crystal  space group  system  theory  remark  result
one C atom on free-standing graphene with a single C vacancy  -  -  r2SCAN+rVV10  barely checked against measurements  ΔE vs a pristine-sheet adatom (deepest site) -14.54 eV
NiSi  Pnma  freestanding 1.28-nm-thick (100)-oriented thin film, 20 atomic layers, both faces Si-terminated and cut 0.87 Å above the next Ni layer, with 5.4 F atoms/nm² adsorbed in an ordered layer on the top face, 300 K, current along [010], by projection on atomic spheres  DFT (r2SCAN)  -  fraction of the ballistic conductance carried by layer 6 from the top (Ni) 7.2 %; fraction of the ballistic conductance carried by layer 7 from the top (Ni) 6.5 %; fraction of the ballistic conductance carried by layer 8 from the top (Si) 1.4 %; fraction of the ballistic conductance carried by layer 9 from the top (Si) 1.5 %; fraction of the ballistic conductance carried by layer 10 from the top (Ni) 6.1 %; fraction of the ballistic conductance carried by layer 11 from the top (Ni) 6.5 %
bilayer of PtSSe (Se-Pt-S from the bottom) on PtSSe (S-Pt-Se from the bottom) sliding from AbC AbC to AbC BcA stacking  -  sites lettered from the bottom, anions in capitals  DFT (LDA)  not checked against measurements; the LDA lacks long-range dispersion  binding energy between the layers in AbC AbC stacking 15.12 meV/Å^2
a shorted capacitor of wurtzite ZnO (0001) between Ni(111) electrodes  -  8 cation planes thick, fcc Ni strained to fit the film, abrupt single-domain model, planes counted from the interface that the polarization points away from  r2SCAN+rVV10  not checked against measurements  out-of-plane polar offset Δz(cation–anion) at cation plane 1 0.64 angstrom; out-of-plane polar offset Δz(cation–anion) at cation plane 2 0.65 angstrom; out-of-plane polar offset Δz(cation–anion) at cation plane 3 0.64 angstrom; out-of-plane polar offset Δz(cation–anion) at cation plane 4 0.64 angstrom; out-of-plane polar offset Δz(cation–anion) at cation plane 5 0.64 angstrom; out-of-plane polar offset Δz(cation–anion) at cation plane 6 0.64 angstrom